Q: What does BEEF-vdW, on RPBE's structures give for the (001) facet of Pd3Au7 (C2/m) (slab: large)?
A: The E_ads(O) from BEEF-vdW is 2.41 eV, the OOH adsorption energy (BEEF-vdW) is 3.97 eV and the BEEF-vdW adsorption energy difference E_ads(O) − E_ads(OOH) is -1.55 eV.

Q: What does BEEF-vdW, on RPBE's structures give for the (0001) facet of Sc5Hf2Cd2B12 (P-3m1) (slab: large)?
A: The E_ads(O) from BEEF-vdW is 0.91 eV.